{"formula": "S5 Sc2", "sg": "P-1, No. 2", "xc": "r²SCAN+rVV10", "mean atomic volume [Å^3/atom]": 22.1}
{"formula": "Al2 Ca1 Mn1 O6", "sg": "P21/c, No. 14", "xc": "r²SCAN+U", "net magnetic moment μ [μB/atom]": 0.00}
{"formula": "SrZr2N2S2", "sg": "Immm", "xc": "DFT-r2SCAN", "formation energy per atom [eV/atom]": -2.04}
{"formula": "Ni4 P4 Ti3", "sg": "Pm, No. 6", "xc": "DFT-r2SCAN", "mean atomic volume [Å^3/atom]": 13.1}
{"formula": "Mn1 Ni1 O6 Sc2", "sg": "R3, No. 146", "xc": "classical Monte Carlo in a field (on HSE06's couplings and r²SCAN+U's moments)", "maximum volumetric magnetic entropy change for a field change of 5 T [mJ/(cm³ K)]": 35, "peak specific magnetic entropy change (ΔB = 5 T) [J/(kg K)]": 7.3}
{"formula": "Fe6 Ge1 O8", "sg": "R-3, No. 148", "xc": "r²SCAN+U", "modulus of elasticity in shear [GPa]": 68, "Young modulus [GPa]": 177}
{"formula": "ZnMnO2", "sg": "P3m1", "xc": "r²SCAN+U", "incompressibility [GPa]": 131}
{"formula": "Ta3Si", "sg": "Cmcm", "experimental value": "Ta3Si (PTi3 type, P42/n): density 14.11 g/cm³", "xc": "DFT-r2SCAN", "calculated density [g/cm3]": 13.95, "cohesive energy (E_coh) [eV/atom]": 7.44, "density of states at the Fermi energy [per eV per atom]": 0.509}
{"formula": "Al1 B1 Mn1 O5", "sg": "P21/c, No. 14", "xc": "r²SCAN+U", "calculated density [g/cm3]": 4.25, "signed distance to the hull of all other phases (positive above) [meV/atom]": 36}
{"formula": "SmAlSF4", "sg": "Amm2", "xc": "r²SCAN+rVV10", "calculated density [g/cm3]": 4.86, "signed distance to the hull of all other phases (positive above) [meV/atom]": 67, "density of states at the Fermi energy [per eV per atom]": 0.05}
{"formula": "O7 Ta2 Ti1", "sg": "P63/mmc, No. 194", "xc": "r²SCAN+rVV10", "net magnetic moment μ [μB/atom]": 0.00}
{"formula": "Ta4NiH5", "sg": "F222", "xc": "DFT-r2SCAN", "formation energy per atom [eV/atom]": -0.15}